Simulation summary

* dissociative electron capture by gaseous P(NH2)2 to form the P(NH2)⁻ anion and neutral NH2: PBE0-D3(BJ)//ωB97X-D3(BJ) (remark: not checked against measurements) thermochemical threshold Eth(0 K) 2.76 eV
* the gas-phase dissociative ionization e⁻ + AlCl3(NH3) → AlCl2(NH3)⁺ + Cl + 2 e⁻: CCSD(T)//ωB97X-D3(BJ) (remark: not checked against measurements) thermochemical threshold Eth(0 K) 11.47 eV
* gas-phase dissociative ionization e⁻ + GaMe2(OMe) → GaMe(OMe)⁺ + CH3 + 2 e⁻: ωB97M-V//ωB97X-D3(BJ) (remark: not checked against measurements) thermochemical threshold Eth(0 K) 9.75 eV
* gas-phase electron-impact dissociative ionization ScOF + e⁻ → F⁺ + ScO + 2e⁻: ωB97M-V//ωB97X-D3(BJ) (remark: not checked against measurements) thermochemical threshold Eth(0 K) 23.52 eV
* gas-phase electron-impact dissociative ionization MoO2HCl + e⁻ → O⁺ + Mo(O)HCl + 2e⁻: CCSD(T)//ωB97X-D3(BJ) (remark: not checked against measurements; some of this molecule's thresholds have a large triples correction) thermochemical threshold Eth(0 K) 19.91 eV
* gas-phase dissociative electron attachment e⁻ + SiH3(StBu) → SiH3⁻ + StBu: CCSD(T)//ωB97X-D3(BJ) (remark: not checked against measurements) thermochemical threshold Eth(0 K) 2.22 eV
* gas-phase dissociative electron attachment e⁻ + Ta(NtBu)H → TaH⁻ + NtBu: ωB97M-V//ωB97X-D3(BJ) (remark: not checked against measurements; a ground state's spin is unsure; spin-contaminated; lacks the spin-orbit correction) thermochemical threshold Eth(0 K) 5.18 eV
* dissociative attachment of a free electron to an isolated BiO molecule producing Bi and O⁻: B2GP-PLYP-D3(BJ)//ωB97X-D3(BJ) (remark: not checked against measurements) thermochemical threshold Eth(0 K) 2.39 eV
* gas-phase ion-pair formation e⁻ + W(OMe)4 → W(OMe)3⁺ + OCH3⁻ + e⁻: ωB97M-V//ωB97X-D3(BJ) (remark: not checked against measurements) thermochemical threshold Eth(0 K) 8.00 eV
* reaction MoCl(CO)2(g) + e⁻ → Mo(CO)2⁺(g) + Cl(g) + 2e⁻: PBE0-D3(BJ)//ωB97X-D3(BJ) (remark: not checked against measurements; a ground state's spin is unsure) thermochemical threshold Eth(0 K) 11.38 eV
* the gas-phase dissociative ionization e⁻ + GeMe3(OPh) → GeMe3⁺ + OPh + 2 e⁻: PBE0-D3(BJ)//ωB97X-D3(BJ) (remark: not checked against measurements) thermochemical threshold Eth(0 K) 9.48 eV
* the gas-phase dissociative ionization e⁻ + POCl2 → POCl⁺ + Cl + 2 e⁻: r²SCAN-D4//ωB97X-D3(BJ) (remark: not checked against measurements) thermochemical threshold Eth(0 K) 12.74 eV
* the gas-phase dissociative ionization e⁻ + AsH3 → AsH2 + H⁺ + 2 e⁻: r²SCAN-D4//ωB97X-D3(BJ) thermochemical threshold Eth(0 K) 16.66 eV
* the gas-phase dissociative electron attachment e⁻ + GeH3(CF3) → GeH3 + CF3⁻: ωB97M-V//ωB97X-D3(BJ) (remark: not checked against measurements) thermochemical threshold Eth(0 K) 1.47 eV
* the gas-phase dissociative electron attachment e⁻ + InCl2(NEtMe) → InCl(NEtMe)⁻ + Cl: ωB97M-V//ωB97X-D3(BJ) (remark: not checked against measurements) thermochemical threshold Eth(0 K) 1.24 eV
* reaction CH3I(g) + e⁻ → CH3⁺(g) + I(g) + 2e⁻: ωB97M-V//ωB97X-D3(BJ) thermochemical threshold Eth(0 K) 12.05 eV
* gas-phase dissociative electron attachment e⁻ + SiEtCl → SiCl + C2H5⁻: r²SCAN-D4//ωB97X-D3(BJ) (remark: not checked against measurements) thermochemical threshold Eth(0 K) 3.12 eV
* electron-impact ion-pair formation from gas-phase W(O)H giving WH⁺ and O⁻: B2GP-PLYP-D3(BJ)//ωB97X-D3(BJ) (remark: not checked against measurements) thermochemical threshold Eth(0 K) 13.90 eV
* the gas-phase ion-pair formation e⁻ + Ir(hfac)(C2H4)2 → Ir(hfac)(C2H4)⁻ + C2H4⁺ + e⁻, hfac: hexafluoroacetylacetonato: B2GP-PLYP-D3(BJ)//ωB97X-D3(BJ) (remark: not checked against measurements) thermochemical threshold Eth(0 K) 10.74 eV
* reaction RuF3(OH)(g) + e⁻ → RuF3(g) + OH⁺(g) + 2e⁻: CCSD(T)//ωB97X-D3(BJ) (remark: not checked against measurements; a ground state's spin is unsure) thermochemical threshold Eth(0 K) 15.72 eV
* gas-phase DEA reaction RhH(PF3)2 + e⁻ → Rh(PF3)2 + H⁻: PBE0-D3(BJ)//ωB97X-D3(BJ) (remark: not checked against measurements) thermochemical threshold Eth(0 K) 2.09 eV
* the gas-phase dissociative ionization e⁻ + ZnMe2(py) → ZnMe(py)⁺ + CH3 + 2 e⁻, py: pyridine: B2GP-PLYP-D3(BJ)//ωB97X-D3(BJ) (remark: not checked against measurements) thermochemical threshold Eth(0 K) 7.60 eV
* appearance of Zn⁺ from gas-phase ZnS under electron impact (co-products: S + 2 e⁻): B2GP-PLYP-D3(BJ)//ωB97X-D3(BJ) (remark: not checked against measurements) thermochemical threshold Eth(0 K) 10.64 eV
* gas-phase dissociative electron attachment e⁻ + AsMe2 → AsMe⁻ + CH3: PBE0-D3(BJ)//ωB97X-D3(BJ) (remark: not checked against measurements) thermochemical threshold Eth(0 K) 1.86 eV
* gas-phase DEA reaction MoHF5 + e⁻ → MoHF4⁻ + F: ωB97M-V//ωB97X-D3(BJ) (remark: not checked against measurements) thermochemical threshold Eth(0 K) 0.06 eV
* gas-phase ion-pair formation e⁻ + MeCH=NH → HCNH⁺ + CH3⁻ + e⁻, parent molecule: ethanimine: ωB97M-V//ωB97X-D3(BJ) (remark: not checked against measurements) thermochemical threshold Eth(0 K) 10.82 eV
* gas-phase ion-pair formation e⁻ + GaH3(PMe3) → GaH2(PMe3)⁺ + H⁻ + e⁻: r²SCAN-D4//ωB97X-D3(BJ) (remark: not checked against measurements) thermochemical threshold Eth(0 K) 8.02 eV
* gas-phase dissociative ionization e⁻ + ZnEt(OEt) → ZnEt + OEt⁺ (rearranged) + 2 e⁻: CCSD(T)//ωB97X-D3(BJ) (remark: not checked against measurements) thermochemical threshold Eth(0 K) 10.19 eV
* gas-phase ion-pair formation e⁻ + ZnMe(NSi2H6) → ZnMe⁺ + NSi2H6⁻ + e⁻: ωB97M-V//ωB97X-D3(BJ) (remark: not checked against measurements) thermochemical threshold Eth(0 K) 8.35 eV
* gas-phase dissociative ionization e⁻ + AsH2(SMe) → AsH2⁺ + SMe + 2 e⁻: r²SCAN-D4//ωB97X-D3(BJ) (remark: not checked against measurements) thermochemical threshold Eth(0 K) 12.03 eV
* gas-phase dissociative ionization e⁻ + GaMe(OH)2 → GaMe(OH)⁺ + OH + 2 e⁻: PBE0-D3(BJ)//ωB97X-D3(BJ) (remark: not checked against measurements) thermochemical threshold Eth(0 K) 11.04 eV
* gas-phase dissociative electron attachment e⁻ + HfMeCl → HfMe + Cl⁻: r²SCAN-D4//ωB97X-D3(BJ) (remark: not checked against measurements) thermochemical threshold Eth(0 K) 1.75 eV